Calculated properties

Crystal, Symmetry, System, Functional, Remark, Result
La2PtPd2, "Immm, No. 71", "(001) surface plane, film thickness 12.1 Å", vdW-DF3-opt2, -, density of states within about 0.2 eV of the Fermi energy 0.713 states/eV per atom
NiGaO3, -, "thin film exposing the (001) face, ~9 Å thick ({0001} of the parent hexagonal lattice)", SCAN+rVV10, -, largest single-site spin moment (m_max) 1.564 μ_B
Ga2Mg5Bi, "I4/mmm, No. 139", -, AM05, doubtful, density of states within about 0.4 eV of the Fermi energy 0.327 states/eV per atom
LiAg3Cu2P2S8, "C2, No. 5", -, r2SCAN meta-GGA, -, mixing enthalpy with respect to Aem2 Ag2CuPS4 and Aem2 Li2CuPS4 -3.690 meV/atom
SnAs, "P6_3/mmc, No. 194", "(10-10) surface plane, film thickness 10.3 Å", HSE06 hybrid DFT, -, E_vac − EF 4.88 eV
Mn2Pd3, "I4/mmm, No. 139", "Pt dopant on a Pd site (PtPd) (next to 5 Mn and 9 Pd), 16.7% Pt substitution", OFR2, "not the ground state; doubtful: the cells may differ in a second way, such as a distortion that only some of them made, so their differences needn't come from the stated change", density of states within about 0.4 eV of the Fermi energy 0.468 states/eV per atom; DOS spin polarization near EF -14.92 %
Ti2Ir2Co2ZnAl, "P-4m2, No. 115", -, r2SCAN meta-GGA, -, lattice parameter a 4.227 Å; lattice constant c 5.976 Å
Ba2CoMoO6, "Fm-3m, No. 225", "vanadium dopant on a Mo site, 1/4 substitution", DFT (PBEsol), -, density of states within about 0.4 eV of the Fermi energy 0.358 states/eV per atom; DOS spin polarization near EF -75.17 %; net spin magnetic moment per cell 12.99 μ_B; largest single-site spin moment (m_max) 2.676 μ_B